{"formula": "amorphous 1:3:6 indium-gallium-zinc oxide", "case": "O atom (neighbours Zn at 1.92 Å (which has 3 O), Ga at 1.95 Å (3 O), Zn at 2.03 Å (4 O), In at 2.33 Å (6 O); 2.22 Å from the defect) at an O vacancy holding one H (charge -1; as H on metal; the missing O was bonded to 2 In, 1 Ga and 1 Zn; nearest metals In at 2.0 Å, Zn at 2.0 Å, Ga at 2.5 Å, In at 2.6 Å and Zn at 3.1 Å)", "xc": "HSE06 ΔSCF on r2SCAN geometries", "remark": "not checked against measurements; a learned potential made the glass; the structure isn't a minimum in HSE06; metals trap two of the electrons, and in HSE06 such forms are almost never as stable as charge +1; includes a lasting rearrangement of the glass; without the cell's charged background, about 0.2 eV higher per unit of positive charge", "O 1s binding energy relative to the average for oxygen in the defect-free film [eV]": -0.39}
{"formula": "am-In2O3", "case": "O atom (neighbours In at 2.15 Å (which has 5 O), In at 2.16 Å (6 O), In at 2.31 Å (6 O), In at 2.37 Å (5 O); 2.53 Å from the defect) at interstitial H (charge -1; as H on metal; nearest metals In at 1.9 Å, In at 2.0 Å, In at 2.9 Å, In at 3.0 Å and In at 3.2 Å)", "xc": "LAK ΔSCF on r2SCAN geometries", "remark": "not checked against measurements; a learned potential made the glass; usually not the lowest form at this charge; without the cell's charged background, about 0.2 eV higher per unit of positive charge", "O 1s binding energy relative to the average for oxygen in the defect-free film [eV]": -0.61}
{"formula": "amorphous InGaZnO4 of low density (5.53 g/cm³)", "case": "O atom (of a hydroxyl; neighbours Ga at 1.94 Å (which has 4 O), Zn at 2.08 Å (4 O), Zn at 2.11 Å (4 O); H at 0.986 Å; 0.99 Å from the defect) at interstitial H (charge +1; as a hydroxyl; nearest metals Zn at 2.5 Å, Ga at 2.5 Å, Zn at 2.5 Å, Ga at 2.7 Å and Zn at 3.0 Å)", "xc": "HSE06 ΔSCF on r2SCAN geometries", "remark": "a learned potential made the glass; without the cell's charged background, about 0.2 eV higher per unit of positive charge", "O 1s binding energy relative to the average for oxygen in the defect-free film [eV]": 2.59}
{"formula": "(001) silicon with ZrO2 over an interlayer of SiO2", "case": "O atom (bonded to 3 Zr at 1.95 to 2.26 Å; 0.1 Å into the amorphous SiO2 from the SiO2/ZrO2 interface nearest the channel's lower face) in a stack", "xc": "r2SCAN ΔSCF on HSE06 geometries", "remark": "atoms' shifts narrowly missed their lab check; one small model of the interface; a final state kept from drawing electrons into an empty level", "O 1s core-electron binding-energy shift ΔEb against the interior average of the amorphous SiO2 on the top face of the channel [eV]": -1.29}